DFT results

Formula, System, Method, Remark, Result
"hydroxylated α-cristobalite SiO2(101) (single silanols, 4.9 OH/nm²)", "reaction O-Si(SiCl3)Cl2* + H2 → O-SiH(SiCl3)Cl* + HCl (co-reactant's ligand exchange; following O-H* + Si2Cl6 → O-Si(SiCl3)Cl2* + HCl; the grafted Si is bonded to one O of the surface; SiCl3 = trichlorosilyl), simulation box cross-sectional area: 1.63 nm2", transition-state theory on HSE06-D3(BJ)//r2SCAN+rVV10 with a ωB97M-V cluster correction, r2SCAN+rVV10 missed its lab check on barriers, log10 of the pseudo-first-order rate constant (s⁻¹) for reaction of a free site with the gas at 1 Torr and 100 °C -24.8; log10 of the pseudo-first-order rate constant (s⁻¹) for reaction of a free site with the gas at 1 Torr and 200 °C -18.7; log10 of the pseudo-first-order rate constant (s⁻¹) for reaction of a free site with the gas at 1 Torr and 300 °C -14.7; log10 of the pseudo-first-order rate constant (s⁻¹) for reaction of a free site with the gas at 1 Torr and 400 °C -12.0
"H-passivated Ge(100)-(2×1), each dimer atom bonded to one H", "reaction Ge-H* + InMe3 → Ge-Me* + InHMe2 (ligand's swap with surface hydrogen), slab model with a 1.28 nm² lateral cell", transition-state theory on RPBE//r2SCAN+rVV10, not checked against measurements, log10 of the gas-surface reaction rate in s⁻¹ per free site at a reactant gas pressure of 1 Torr and 100 °C -22.9; log10 of the gas-surface reaction rate in s⁻¹ per free site at a reactant gas pressure of 1 Torr and 200 °C -18.1; log10 of the gas-surface reaction rate in s⁻¹ per free site at a reactant gas pressure of 1 Torr and 300 °C -14.9; log10 of the gas-surface reaction rate in s⁻¹ per free site at a reactant gas pressure of 1 Torr and 400 °C -12.7